First-principles data

According to hybrid DFT (HSE06), Nb2Pb (No. 139) has a density of electronic states g(E) within roughly 0.2 eV on either side of the Fermi level of 0.293 states/eV per atom and a Fermi-surface average of vF of 5.995 10⁵ m/s. According to HISS, Hf3Ga2 (No. 127) (+1% biaxial strain in the (001) plane) has a density of electronic states g(E) within roughly 0.2 eV on either side of the Fermi level of 0.738 states/eV per atom, a ΔE vs. the undeformed cell of 0.918 meV per atom and an average of the two in-plane principal stresses (tension taken as positive) of 0.062 GPa. According to SCAN, Hf2CSe (P63/mmc) (+2.4% biaxial strain in the (0001) plane) has a density of electronic states g(E) within roughly 0.2 eV on either side of the Fermi level of 0.170 states/eV per atom, a ΔE vs. the undeformed cell of 19.04 meV per atom and an average of the two in-plane principal stresses (tension taken as positive) of 7.913 GPa. At the optB88-vdW level, Ni3Te4 (No. 166) (at 10 GPa) shows a density of electronic states g(E) within roughly 0.2 eV on either side of the Fermi level of 0.656 states/eV per atom. At the hybrid DFT (HSE06) level, Ti2ZnGa3 (Cmmm) (-1.5% uniaxial strain along [100], other dimensions held) shows a density of electronic states g(E) within roughly 0.2 eV on either side of the Fermi level of 0.305 states/eV per atom. According to DFT (r2SCAN), vanadium dioxide(R) has a density of electronic states g(E) within roughly 0.2 eV on either side of the Fermi level of 0.457 states/eV per atom, a spin polarization near the Fermi level of 100 % and a maximum site-projected spin moment of 0.960 μ_B. At the DFT (r2SCAN) level, TaTi2Se6 (No. 12) (on the lattice of TaSn2Se6) shows a density of electronic states g(E) within roughly 0.2 eV on either side of the Fermi level of 0.541 states/eV per atom, a spin polarization near the Fermi level of 75.85 % and a maximum site-projected spin moment of 0.357 μ_B. At the DFT (r2SCAN) level, VCr2Mn3 (No. 123) shows a density of electronic states g(E) within roughly 0.2 eV on either side of the Fermi level of 1.219 states/eV per atom. At the DFT (LDA) level, PtAlIn (No. 129) shows a density of electronic states g(E) within roughly 0.2 eV on either side of the Fermi level of 0.386 states/eV per atom. According to MS0, orthorhombic tungsten phosphide (+1.5% uniaxial strain along [010], other dimensions held) has a density of electronic states g(E) within roughly 0.2 eV on either side of the Fermi level of 0.380 states/eV per atom. At the hybrid DFT (HSE06) level, Ta3Hf4 (No. 139) shows a density of electronic states g(E) within roughly 0.2 eV on either side of the Fermi level of 1.208 states/eV per atom. At the DFT-PBEsol level, Ag5Li3 (No. 123) shows a density of electronic states g(E) within roughly 0.2 eV on either side of the Fermi level of 0.336 states/eV per atom. At the rev-vdW-DF2 level, Ta5Pb (No. 65) shows a density of electronic states g(E) within roughly 0.2 eV on either side of the Fermi level of 0.729 states/eV per atom. At the hybrid DFT (HSE06) level, Ta3Mn2Ag (P4/mmm) shows a density of electronic states g(E) within roughly 0.2 eV on either side of the Fermi level of 0.623 states/eV per atom. According to OFR2, CaRhCl6 (R-3) has a density of electronic states g(E) within roughly 0.2 eV on either side of the Fermi level of 0.828 states/eV per atom. According to AM05, V3C (No. 63) has a density of electronic states g(E) within roughly 0.2 eV on either side of the Fermi level of 0.532 states/eV per atom. According to SOGGA, La2Pt3ZnSb4 (No. 115) has a density of electronic states g(E) within roughly 0.2 eV on either side of the Fermi level of 0.258 states/eV per atom. According to DFT (r2SCAN), ordered ScAs0.5Sb0.5 (No. 166) (+1.5% biaxial strain in the (10-10) plane) has a density of electronic states g(E) within roughly 0.2 eV on either side of the Fermi level of 0.155 states/eV per atom, a Fermi-surface average of vF of 6.445 10⁵ m/s, a ΔE vs. the undeformed cell of 4.474 meV per atom and an average of the two in-plane principal stresses (tension taken as positive) of 2.139 GPa. According to rMS-RPBEl, HfTiW2Si4 (No. 47) has a density of electronic states g(E) within roughly 0.2 eV on either side of the Fermi level of 0.523 states/eV per atom. According to SOGGA11, V2Pd3Zn (P4/mmm) has a density of electronic states g(E) within roughly 0.2 eV on either side of the Fermi level of 0.803 states/eV per atom. At the OFR2 level, CrIr3 (No. 221) (-0.75% uniaxial strain along [111]) shows a density of electronic states g(E) within roughly 0.2 eV on either side of the Fermi level of 0.700 states/eV per atom, a Fermi-surface average of vF of 5.833 10⁵ m/s, a spin polarization near the Fermi level of 40.39 %, a maximum site-projected spin moment of 1.905 μ_B, a ΔE vs. the undeformed cell of 1.654 meV per atom and a stress along the uniaxial loading direction (positive for tension) of -5.056 GPa. According to LAK, CaCo2Ga2 (No. 139) has a density of electronic states g(E) within roughly 0.2 eV on either side of the Fermi level of 0.414 states/eV per atom. According to DFT (r2SCAN), Zr3Pd2NiAl3 (P-62m) (-1% uniaxial strain along [11-20]) has a density of electronic states g(E) within roughly 0.2 eV on either side of the Fermi level of 0.438 states/eV per atom, a ΔE vs. the undeformed cell of 0.874 meV per atom and a stress along the uniaxial loading direction (positive for tension) of -0.991 GPa. At the DFT-PBEsol level, LuNiGa5 (P4/mmm) (+3% biaxial strain in the (001) plane) shows a density of electronic states g(E) within roughly 0.2 eV on either side of the Fermi level of 0.373 states/eV per atom, a ΔE vs. the undeformed cell of 15.12 meV per atom and an average of the two in-plane principal stresses (tension taken as positive) of 4.692 GPa. At the DFT-PBEsol level, Fe3Cu2 (No. 166) (remark: not the ground state) shows a density of electronic states g(E) within roughly 0.2 eV on either side of the Fermi level of 1.084 states/eV per atom, a spin polarization near the Fermi level of 17.92 % and a maximum site-projected spin moment of 1.548 μ_B. At the hybrid DFT (HSE06) level, La6In2SnGe (No. 22) shows a density of electronic states g(E) within roughly 0.2 eV on either side of the Fermi level of 0.701 states/eV per atom. At the hybrid DFT (HSE06) level, Ru2PtAl3 (No. 123) shows a density of electronic states g(E) within roughly 0.2 eV on either side of the Fermi level of 0.192 states/eV per atom. At the DFT-PBEsol level, MgNbRh2 (Fm-3m) (on the lattice of MgNbFe2) shows a density of electronic states g(E) within roughly 0.2 eV on either side of the Fermi level of 0.679 states/eV per atom, a Fermi-surface average of vF of 3.320 10⁵ m/s, an elastic modulus C11 of 325.6 GPa, an elastic modulus C12 of 340.8 GPa and an elastic modulus C44 of 131.9 GPa. According to r2SCAN+D3(BJ), In3AlSb3P (No. 156) has a density of electronic states g(E) within roughly 0.2 eV on either side of the Fermi level of 0.033 states/eV per atom. According to HSE12s, Sr2AgBi (No. 123) (started as P4/mmm (form 2)) has a density of electronic states g(E) within roughly 0.2 eV on either side of the Fermi level of 0.241 states/eV per atom and a Fermi-surface average of vF of 6.397 10⁵ m/s. At the r2SCAN-L level, Nb3Cu (No. 223) (on the lattice of Nb3Au) shows a density of electronic states g(E) within roughly 0.2 eV on either side of the Fermi level of 1.495 states/eV per atom. According to r2SCAN+rVV10, Ge2MnTe4 (No. 166) (+0.5% biaxial strain in the (0001) plane) has a density of electronic states g(E) within roughly 0.2 eV on either side of the Fermi level of 0.417 states/eV per atom, a spin polarization near the Fermi level of 58.95 %, a maximum site-projected spin moment of 3.904 μ_B and an average of the two in-plane principal stresses (tension taken as positive) of 0.467 GPa.